Nitrogen substituting for oxygen (NO) in BaWO4-II (site 4e at 0.22 0.73 0.55) was studied in r2SCAN with HSE06 band edges, where its E(0/−) - E_VBM equals 2.17 eV and its E_CBM - E(0/−) equals 2.97 eV.

N on O's site in Y6TeO12 (R-3) (site 18f at 0.04 0.18 0.89) was studied in r2SCAN with HSE06 band edges, where its E(+/0) - E_VBM equals 1.10 eV, its E_CBM - E(+/0) equals 3.65 eV, its E(0/−) - E_VBM equals 2.04 eV and its E_CBM - E(0/−) equals 2.70 eV.

Within hybrid DFT (HSE06), lanthanum substituting for mercury (LaHg) in tetragonal ordered Hg0.5Zn0.5S (P-4m2) is found to have an E(+/0) - E_VBM of 1.54 eV and an E_CBM - E(+/0) of 0.00 eV.

Se vacancy in In3AsSe6 (P-1) (site 2i at 0.26 0.95 0.09) was studied in r2SCAN+rVV10 with HSE06 band edges (remark: further charges may be stable), where its E(2+/0) - E_VBM equals 0.81 eV and its E_CBM - E(2+/0) equals 0.60 eV.